First-principles data

* Y2Cu3AuGe4 [#115], recoil-free γ-ray resonance absorption by gold-197: r2SCAN meta-GGA quadrupole splitting ΔE_Q of Au -0.51 mm/s, V_zz at the Au nucleus -4.85 ×10²¹ V/m², asymmetry parameter of the electric field gradient at Au 0.00
* Ca3Mg2Au3 [P63/mcm], 197Au Mössbauer spectrum: r2SCAN meta-GGA quadrupole splitting ΔE_Q of Au 2.27 mm/s, V_zz at the Au nucleus 21.2 ×10²¹ V/m², asymmetry parameter of the electric field gradient at Au 0.22
* P-62m TaN(11-20)/P4_2/mnm MgF2(100): r2SCAN+rVV10 interface dipole -0.18 eV
* KHg2Np3Cl12 [#12]: r2SCAN+U V_zz at the Hg nucleus -4.73 ×10²¹ V/m², asymmetry parameter of the electric field gradient at Hg 0.05
* Ni5IrZn4 [#123], recoil-free γ-ray resonance absorption by iridium-193: r2SCAN meta-GGA quadrupole splitting ΔE_Q of Ir 0.24 mm/s, V_zz at the Ir nucleus 1.54 ×10²¹ V/m², asymmetry parameter of the electric field gradient at Ir 0.00
* Ba3ScTe5 [#193], electron carriers: r2SCAN + SOC (remark: The undoped crystal's own electrons and holes change the coefficient by 10 μV/K or more up to 10²¹ per cm³ at 300 K, up to 10²¹ at 600 K and up to 10²¹ at 900 K, and the second set's often at heavier doping and lower temperature too. Those values, of which some even have their sign reversed, hang on the overlap, and on giving electrons and holes the same relaxation time. r2SCAN can close a real gap. HSE06 gives these bands no gap) Seebeck coefficient S at T = 600 K and doping concentration 1e+18 cm⁻³ -1 uV/K, Seebeck coefficient S at T = 600 K and doping concentration 1e+20 cm⁻³ 0 uV/K
* MnInSn2S5 [#4]: r2SCAN+rVV10 electron DOS effective mass 4.2 mₑ, N_c at 300 K 2.1e+20 per cm³, splitting between the lowest CB and the next like-spin CB 0.00 eV, effective hole mass 0.70 mₑ, m_h* (DOS) 1.3 mₑ, effective density of states in the valence band at 300 K 3.5e+19 per cm³
* Cu2ZrTeSeS [#12]: HSE06 + SOC ratio of electrical conductivity to relaxation time along the highest-conductivity axis at 300 K without doping 6.5e-06 ×10¹⁸ per Ω m s, second-largest principal value of intrinsic σ/τ at 300 K 1.7e-06 ×10¹⁸ per Ω m s, electrical conductivity divided by relaxation time (undoped, third-best conducting axis, 300 K) 7.8e-07 ×10¹⁸ per Ω m s